First-principles data

interstitial oxygen close to the interface of amorphous Al2O3 with the (001) face of In2O3 in the bixbyite structure, 2.7 Å into the amorphous Al2O3 from interface 2, bonded to 1 Al + 1 In + 1 O at charge +2, bonded to 3 Al at charge -2 by HSE06 hybrid DFT (remark: one site in one model; the defect moves or rebonds away from this site; its depth differs with its charge) → total spin moment in charge state -1 1 μ_B, d_min of the O atom (bond to Al, q = -1) 1.793 angstrom, IAO charge of the O atom, charge state -1 -0.70 e, highest Hirshfeld atomic spin density, on O, q = -1 0.48 μ_B
aqueous conversion of [Ce(C2H5O7P2)(OH)(H2O)4] (dodecahedral, singlet, ligand bound by 3 phosphoryl O, protonated at alcohol O and phosphoryl O) to [Ce(C2H5O7P2)(OH)(H2O)4] (square antiprismatic, singlet, ligand bound by 1 alcohol O and 2 phosphoryl O, protonated at phosphoryl O ×2), ligand, in any protonation state: 1-hydroxyethane-1,1-diphosphonate by PBE0-D3(BJ)/SMD//B3LYP-D4 with no outer waters (remark: not checked against measurements) → Gibbs energy change under standard-state conditions at 25 °C -2.9 kJ mol⁻¹
atomic I adsorbed on Si-terminated NbSi2(10-12) precovered with 15.6 Si per nm², 1.53 nm² cell by r2SCAN+rVV10//rev-vdW-DF2 (remark: the same calculation in rev-vdW-DF2 missed its lab check on clean surfaces; the surface itself rearranges; the layer rearranges into a lower form than its reference; an adsorbed state may be short-lived; the layer has a lower arrangement that the search missed; the layer is metastable) → ΔE_ads (negative for stable adsorption) -2.86 eV, coverage-induced change in adsorption energy from the clean surface (positive if weaker) 0.02 eV
a Si vacancy near the interface of Si4O5N2 on Si(001), 3.4 Å into the Si from interface 1, at a site bonded to 4 Si by HSE06 hybrid DFT (remark: one site in one model; the defect moves or rebonds away from this site; this method missed its lab check) → Fermi contact coupling of 29Si at the atom carrying the most spin, charge state -3 -664.2 MHz
β-Si3N4(0001) surface with 6.0 OH groups and 6.0 NH groups per nm², etch step (*N)2(*NH)Si(OH) + HF(g) + H2O(g) → (*N)(*NH)SiF(OH) + *NH + H2O(g) (HF breaking the Si-N back bond (to *N), with H2O as the proton's relay), A_cell = 1.50 nm² by rev-vdW-DF2//r2SCAN+rVV10 (remark: not checked against measurements; the surface is metastable, as it has a lower form) → total binding energy of the two coadsorbed reactants relative to the free molecules and surface (negative if bound) -1.18 eV, relative energy of the separated products (separated reactants = 0) 0.07 eV, energy of reaction for the most favourable site examined, with reactants and products at infinite separation -0.20 eV, reaction energy ΔEr (free reactants to adsorbed products, desorption excluded) -0.42 eV
hydrogen-passivated Si(100)-2×1 surface with a single H on every dimer atom, surface Si atom (bonded to 2 H and 2 Si; 0.1 Å above the adsorbate-free surface's top heavy atom) beside adsorbed atomic H, surface coverage 0.85 nm⁻² by HSE06 ΔSCF on r2SCAN+rVV10 geometries (remark: its lab check passed, but had no case like this; a bond of the surface opens) → binding energy Eb of the silicon 2p3/2 level with respect to the vacuum level of the surface without adsorbates (calibrated to one measured line) 104.32 eV, Si 2p3/2 chemical shift referenced to the substrate's own Si 2p3/2 line 0.41 eV
bare InAs(110), etch step (*As)(*Br)InBr2 → the surface without it + InBr3(g) (InBr3 leaving; once the site has reacted with 3 Br2), 1.57 nm² cell by rev-vdW-DF2//r2SCAN+rVV10 (remark: not checked against measurements) → reaction energy to the separated products 1.20 eV
SnSSe-on-PtSe2 bilayer, AbC AbC stacked, with the SnSSe layer ordered S-Sn-Se upward, site letters run upward, cations lowercase and anions uppercase, layers constrained to equal in-plane lattice constants by optB86b-vdW (remark: not checked against measurements; sensitive to the choice of valence shells) → spacing of the atomic planes bounding the van der Waals gap 2.706 angstrom
Br-covered Rh(111) at a coverage of 12.1 Br atoms/nm², starting from the clean surface, 0.75 nm² slab cell by r2SCAN+rVV10 (remark: a rebuilt layer, which a real surface needn't reach; r2SCAN+rVV10's magnetism here may be an artefact) → ⟨q_Bader⟩ before modification, lifted surface Rh bonded to 5 added Br -0.05 e, average Bader charge after modification on lifted surface Rh bonded to 5 added Br 0.68 e
reaction Ru(acac)2(CO)2* + O* → Ru(acac)2(CO)* + CO2* on Ru(0001) precovered with 7.5 O per nm², 1.59 nm² cell, acac: acetylacetonate by r2SCAN+rVV10//rev-vdW-DF2 (remark: the same calculation in rev-vdW-DF2 missed its lab check on clean surfaces' barriers; only an estimate, as no saddle converged; the clean surface's cell may differ in width; the clean surface's value is doubtful) → difference in gas-referenced transition-state energy between the covered and clean surfaces (covered − clean) 2.40 eV
amorphous SiO2 of ordinary density, built by bond switching, one Xe atom, at one cell's bottleneck, in a ring of 10 Si and 10 O atoms, centred 2.56 Å from the nearest atom of the undisturbed glass, closest contact Xe to O 2.92 Å by r2SCAN+rVV10 (remark: not checked against measurements; the glass is a bond-switching model) → energy barrier for permeation from the gas phase to the highest saddle point on the most favourable path through the glass 1.29 eV, Ea for diffusion (highest transition state on the easiest route through the glass vs. the most stable site) 1.56 eV, ΔE_ZPE for the barrier to permeation 0.01 eV
C (space group Fd-3m), Co on C's site, charge 0, spin 1/2, about C2v symmetry, nucleus: Co with 4 C at 1.73 to 1.75 Å, part of the defect and with the most spin by PBEsol on HSE06 geometries (remark: transition-metal guests' couplings missed their lab check; the orbital term is left out, and may be large) → ⁵⁹Co Fermi contact coupling constant -16.6 MHz, axial hyperfine interaction constant b for Co-59 (A∥ = a + 2b) -121 MHz